First-principles data

1. Ca2Zn3Al6 (P-62m): r²SCAN Re(ε) at 633 nm 14, imaginary part of the dielectric constant at a wavelength of 633 nm 38
2. Mn5 Nb1 Ti4 (P4/mmm, No. 123): r²SCAN Drude plasma frequency 4.07 eV, Fermi velocity v_F (rms) 3.44 ×10⁵ m/s, bulk resistivity × electron mean free path 11.1 ×10⁻¹⁶ Ω m², minimum unscreened plasma frequency 2.69 eV, maximum plasma frequency 4.61 eV, product of resistivity and electron mean free path along the most favourable axis 8.45 ×10⁻¹⁶ Ω m²
3. Y2Fe2Ga2C (C2/m): r²SCAN resistivity × MFP, worst axis 57.7 ×10⁻¹⁶ Ω m²
4. ordered ZnSiAs₁.₅P₀.₅ (C2, No. 5): r²SCAN 3d-projected electron count per Zn site in the occupied bands 10, mean energy of the filled zinc 3d states measured from the valence band edge -6.94 eV, 3p-projected electron count per Si site in the occupied bands 2.4, 4s-projected electron count per As site in the occupied bands 1.6, mean energy of the filled arsenic 4s states measured from the valence band edge -11.02 eV, 4p-projected electron count per As site in the occupied bands 4.0